Computed values

According to DFT-LDA, the tin antimonide SnSb7 [R-3] has an electronic density of states near the Fermi level (within about 0.2 eV) of 0.435 states/eV per atom.
At the PET-OMat-S+D3(BJ) (machine-learned potential) level, rhombohedral Bi2Se3 [R-3m] (+3% biaxial strain in the (0001) plane, other dimensions held) shows an energy relative to the unstrained structure of 15.65 meV per atom and a mean in-plane stress (negative in compression) of 2.720 GPa.
According to LAK, the potassium mercury chloride KHgCl3 [Pm-3m] has an average volume per atom of 30.3 A^3/atom.
According to DFT-LDA, ordered BaZr0.5Ti0.5O3 [P4/mmm] has a me* of 0.69 mₑ.
According to SevenNet-l3i5 (machine-learned potential), fluorite-type SiO2 has a ΔE (vs. I4/mmm phase) of 1257 meV per atom.
At the MACE-MPA-0+D3(BJ) (machine-learned potential) level, the barium scandium tin oxide BaSc2SnO6 [R32] shows an E_form of -2.87 eV atom⁻¹.
According to DFT (PBE), the titanium nickel silicide TiNiSi2 [P4/mmm] (remark: doubtful: it includes the strain energy of another functional's geometry) has an E_form of -0.49 eV atom⁻¹.
According to DFT (PBEsol), PbPt3S4 [Pmmm] has an average volume per atom of 21.0 A^3/atom.
According to DFT (PBE), Ge3N4 [I-43d] (biaxially strained by -0.75% in the (110) plane) has a me* of 0.20 mₑ.
At the PBE+U level, ordered CuGa0.5Al0.5O2 [P-3m1] (remark: doubtful) shows a hole conductivity effective mass (directional harmonic mean) of 2.341 mₑ.
At the DFT (PBE) level, ordered HgTe0.5S0.5 [P4/mmm] shows an average volume per atom of 25.8 A^3/atom.
At the DFT (PBEsol) level, PbCdSn2S4 [C2/m] shows a unit-cell parameter a of 13.27 Å, a b of 4.050 Å, a c of 7.074 Å, a density of 6.088 g/cm3, a ⟨dNN⟩ of 2.757 Å and a cell angle beta (conventional cell) of 100.5 degrees.
According to DFT-LDA, an atomically thin sheet of magnesium tin bromide Mg2SnBr6 (strained +3% along both in-plane axes) has an IP of 6.87 eV.
According to WC, AlBN2 [P3m1] has a me* of 0.49 mₑ.
According to DFT (PBEsol), fluorite-type PtGa2 [Fm-3m] has an electronic density of states near the Fermi level (within about 0.2 eV) of 0.393 states/eV per atom, an avg. Fermi velocity vF of 10.34 10⁵ m/s, a shear modulus (VRH average) of 26.57 GPa, a VRH Young's modulus of 74.63 GPa, an elastic tensor component C11 of 150.6 GPa and an elastic tensor component C12 of 119.5 GPa.
At the EAM (force field) level, Ti3MoAl8 intermetallic [Imm2] (uniaxially strained by -1% along [100]) shows an energy relative to the unstrained structure of 0.199 meV per atom and a uniaxial stress (+ tensile, − compressive) of -0.371 GPa.